tungsten carbide (WC) in P$\bar{6}$m2, hexagonal, free-standing [2$\bar{1}$$\bar{1}$0] NW (diameter 1.54 nm), periodic W$_{26}$C$_{26}$ cell of 52 atoms, competing spin-polarized solution, site moments reaching 0.1 μ_B and adding up to 0.1 μ_B per cell by RPBE on rescaled r2SCAN geometries (remark: functionals differ widely on its moments; its moments gain little, and may vanish with more k-points) → ΔE per 52-atom cell with respect to the magnetic configuration with moments of up to 0.09 μB totalling 0.17 μB 0.001 eV